rhombohedral Ga2LuAlO6 in #146, -1% uniaxial strain along [0001] by RPBE → calculated minimum direct band gap 3.464 eV
cubic perovskite BaTiO3, -3% biaxial strain in the (110) plane by DFT-PBE → effective mass of electrons 0.54 m₀; vs experiment: unstrained BaTiO3 (P4mm): electron mass = 6.5 m_e